| compound | case | functional | remark | C_Q (e²qQ/h) of ¹¹⁵In [MHz] |
|---|---|---|---|---|
| amorphous phase of InGaZnO4 (270 K/ps quench) | In atom (bonded to 6 O at 2.12 to 2.32 Å), defect-free, melt-quenched sample 8 | LAK on r²SCAN geometries | such values missed their lab check, which had only other elements; a learned potential made the glass; the sign means little, as η is near 1 | -86 |